Computed values

| crystal | case | theory | remark | result |
|---|---|---|---|---|
| a-SiO2 in the dried state (surface concentration of free OH: 1.4/nm²) with Si sites that are strained and exposed | Ge2H6 adsorbed, surface cell area 1.45 nm² | r2SCAN+rVV10 | not checked against measurements; one patch of a glass that a learned potential made; the slab has a lower form | molecular adsorption energy (negative if bound) -0.52 eV |
| a-InGaZnO4 | O atom (bonded to 1 In, 1 Ga and 1 Zn; 3.99 Å from the defect) at an O vacancy holding two H (charge 0; as two H on metals; the missing O was bonded to 2 In, 1 Ga and 1 Zn; nearest metals In at 2.1 Å, Zn at 2.2 Å, Ga at 2.3 Å, In at 2.6 Å and Zn at 3.0 Å) | r2SCAN meta-GGA | such values missed their lab check; a learned potential made the glass | quadrupole coupling C_Q of ¹⁷O 4.30 MHz; field-gradient asymmetry η 0.76 |